DFT results

a free-standing (110) film of 4 cation layers cut from non-polar orthorhombic (Pbcn) HfO2, indexed on a 4.9 × 5.7 × 5.2 Å cell, with 3 H2O taken up on each face per 39 Å² cell by one-shot HSE06 on r2SCAN+rVV10 orbitals and geometries (remark: this method missed its lab check; some molecules are loosely bound and turn easily; sensitive to the arrangement of H; the k-mesh can miss a band edge) → ionisation energy (from the bulk band edge, mean of both faces) 8.20 eV
unsupported (110) nanosheet comprising 8 cationic layers of t-ZrO<sub>2</sub> (P42/nmc), indices based on a 3.6 × 3.6 × 5.2 Å unit cell, F substituted for 2 O per 26 Å² on each face, 2 F per O removed by one-shot HSE06 on r2SCAN+rVV10 orbitals and geometries (remark: not checked against measurements; it may have no barrier to the lower form; only metastable; the k-mesh can miss a band edge) → ionisation energy (mean of both faces) 8.70 eV, electron affinity (mean of both faces) 2.99 eV, calculated band gap (counting any surface states) 5.7 eV
a free-standing (111) film of 3 cation layers cut from polar orthorhombic (Pca21) Hf0.5Zr0.5O2, polar axis c, Hf and Zr in alternate planes, with 4 × (O replaced by 2 F) on each face per 45 Å² cell by HSE06 on r2SCAN+rVV10 geometries (remark: this method missed its lab check; it may have no barrier to the lower form; only metastable; the k-mesh can miss a band edge) → ionisation energy (from the bulk band edge, polarization's positive face) 10.03 eV, ionisation energy (from the bulk band edge, polarization's negative face) 9.86 eV